Calculations on the reaction [C6H5O3P]H* + Hf(NMe2)4 → [C6H5O3P]Hf(NMe2)3* + HNMe2 (Hf(NMe2)4 = tetrakis(dimethylamido)hafnium) at a full inhibitor layer of phenylphosphonic acid (bound by PhPO3H2 + OH* → PC6H5O3* + H* + H2O; 3.3 per nm²), less one molecule per cell, on a-HfO₂ with a surface OH coverage of 6.7 per nm² (cell footprint 1.19 nm²) with HSE06-D3(BJ)//r²SCAN+rVV10 (remark: not checked against measurements; one patch of a glass that a learned potential made; the reference layer relaxed to a lower form) yield a reaction energy with the products still adsorbed, referenced to the separated reactants of -2.04 eV and a ΔE, separated reactants → separated products of -1.99 eV.